{"compound": "Sc7In3S12", "space_group": "P21/m", "method": "r²SCAN+rVV10", "bulk modulus B [GPa]": 35}
{"compound": "(100) Li3B3Te2O12 surface", "space_group": "Ia-3d, cubic", "method": "DFT (r2SCAN)", "surface energy [J/m2]": 1.12}
{"compound": "PtHf3Ti12O32", "space_group": "C2, monoclinic", "method": "hybrid DFT (HSE06)", "calculated VBM–CBM gap [eV]": 3.56}
{"compound": "Sc2WO6", "space_group": "P321, trigonal", "method": "DFT (r2SCAN)", "volume per atom [A^3/atom]": 11.7}
{"compound": "Li12PtMo5O24", "space_group": "P1, triclinic", "method": "hybrid DFT (HSE06)", "calculated direct band gap [eV]": 2.81, "calculated energy gap including spin-orbit interaction [eV]": 2.71, "ρ [g/cm3]": 3.39, "signed distance to the hull of all other phases (positive above) [meV atom⁻¹]": 77}
{"compound": "Ca3Sn2O7", "space_group": "Cmc21", "method": "QSGW with the vertex", "bandgap Eg (QSGW + vertex) [eV]": 6.22, "vertex-corrected QSGW direct band gap [eV]": 6.27}
{"compound": "In3AsTe3", "space_group": "Cm", "system": "(310) surface", "method": "r²SCAN+rVV10", "surface energy [J/m2]": 0.53}
{"compound": "Ni17Al12Si20", "space_group": "I-43m, cubic", "method": "DFT (r2SCAN)", "bulk modulus B [GPa]": 163}
{"compound": "NaLiCuP", "space_group": "Pmn21", "system": "(101) surface", "method": "DFT (r2SCAN)", "surface energy [J/m2]": 0.41}
{"compound": "In3GaSe4S2", "space_group": "I41/amd", "method": "hybrid DFT (HSE06)", "calculated VBM–CBM gap [eV]": 1.36}
{"compound": "Ag6GeO4(SO4)", "space_group": "I4_1/amd, tetragonal", "method": "DFT (r2SCAN)", "elongation of the equilibrium crystal shape": 1.45, "flatness of the equilibrium crystal habit": 1, "relative area of the most exposed facet family in the Wulff construction [%]": 53, "⟨γ⟩_Wulff [J/m2]": 0.53, "formation energy of a 5 nm nanoparticle [eV/atom]": -0.796, "particle sphericity from the Wulff construction": 0.91}
{"compound": "(10-10) CoAl3 surface", "space_group": "P6_3/mmc, hexagonal", "system": "ISPIN = 1", "method": "DFT (r2SCAN)", "surface energy [J/m2]": 1.50}